Simulation summary

We ran optB88-vdW//rev-vdW-DF2 on the reaction Si2Cl6* → 2 SiCl3* on Ni/Si-terminated NiSi(111) precovered with 1.9 Me-amd per nm² (1.54 nm² cell, Me-amd: N,N'-dimethylacetamidinate) (remark: the same calculation in rev-vdW-DF2 missed its lab check on clean surfaces' barriers; the search may have missed a lower arrangement of the layer; only an estimate, as no saddle converged) and found that its transition-state energy relative to the adsorbed reactant is 0.68 eV and its apparent activation energy relative to the gas-phase reactant is -0.25 eV.
We ran r2SCAN+rVV10 on SF₆ bound to hydroxylated bixbyite-phase Y₂O₃(111), areal density of bridging OH 3.1/nm² (coverage 0.52 × 10¹⁴ cm⁻², molecular state) (remark: at best metastable, as a reacted form is lower in r2SCAN+rVV10) and found that its shortest F-Y bond length between adsorbate and surface is 2.85 angstrom and its maximum adsorption-induced S–F bond length change is 0.011 angstrom.
When the reaction Mg-O + HF → Mg-F + H-O of one molecule with one Mg-O bond in amorphous CaMgSi2O6 (at one 2.14 Å bond picked as typical, with the attacked Mg bonded to 4 O, and the leaving O to 1 Si and 3 Mg at angles of 88°, 116° and 133° to the bond, in the product) is calculated with r2SCAN+rVV10 (remark: a learned potential made the glass; other bonds change too; the molecule falls apart with no barrier), the distance of the departing oxygen atom from the attacked magnesium atom is 3.17 angstrom, the Mg–F_mol distance at the attacked Mg is 1.92 angstrom, the distance between the F of the molecule and the transferred H is 2.56 angstrom and the interatomic distance between the departing O and the migrating H is 0.99 angstrom.
We ran r2SCAN+rVV10 on the reaction O-WCl4* + N2H4 → O-WCl3(NHNH2)* + HCl (co-reactant's ligand exchange; following O-H* + WCl5 → O-WCl4* + HCl; the grafted W is bonded to one O and one OH of the surface) on low-cristobalite SiO₂(101) with 4.9 single silanol groups per square nanometre (lateral cell area of 1.63 nm²) (remark: this method missed its lab check on barriers; other bonds change too; the saddle may be that of another motion) and found that its energy barrier of the reverse surface reaction, from adsorbed products is 0.27 eV and its overall energy barrier including desorption (largest rise from any state to a later one) is 1.83 eV.
When amorphous SnO₂ containing an H_i defect is calculated with HSE06 hybrid DFT (remark: a learned potential made the glass; the activation energy is too high, to judge by measurements on In-Ga-Zn oxides), the std. dev. over samples of the long-range hopping barrier from the deepest site, charge +1 is 0.19 eV.
We ran DFT (PBEsol) on the band of the bend of OH bonded to two Hf (the highest in wavenumber of 5 such; one mode per cell) at the reacting site after the step O-H* + TiCl4 → O-TiCl3* + HCl on hydroxylated monoclinic HfO₂(1̄11) slab carrying 2.3 bridging and 2.3 terminal OH groups per square nanometer (A_cell = 1.3 nm²) (remark: not checked against measurements; the product may have lower forms; rough, from few k-points) and found that its IR band intensity per simulation cell (sum over both field directions parallel to the surface) is 120 km/mol.
When a ruthenium-on-bismuth substitution (RuBi) in alpha-Bi₂Te₃ is calculated with r2SCAN+rVV10 with HSE06 band edges (remark: a charge may not be stable; such peaks were too low in GaN; this method missed its lab check on levels), the PL band maximum ħω_max for radiative capture of a CBM electron in charge state 0 is 0.41 eV.
We ran ωB97M-V/SMD//B3LYP-D4 on the first transition state in the aqueous cleavage of the Zn-O bond of Zn(OH)(H2O)2-OZn(OH)(H2O)2 (a cluster model of an oxide of In, Ga, Zn or Sn, such as IGZO or ITO) by H2PO4⁻ (3 further explicit waters, etchant at 1 mol/L, a path on which the metal first binds the new group; at this point: Zn-O forms) and found that its WBI of the Zn–O bond to the leaving group is 0.17 and its Wiberg bond order (WBO) of the forming zinc–oxygen bond is 0.03.